{"formula": "polar o-phase (Pca21) ZrO2 (111) film with 6 layers of metal ions and vacuum on both sides", "case": "polar axis c, with 1 × (OH⁻ added on the positive face and H⁺ added on the negative face), doped with 2 Y for Zr and 1 O vacancy per 46 Å² cell, dopants in the outermost cation layer at the polarization's positive face", "xc": "r2SCAN+rVV10", "remark": "this method missed its lab check; includes a lasting rearrangement of the host", "segregation energy from the film's middle (negative if favorable) [eV per Y]": -1.032}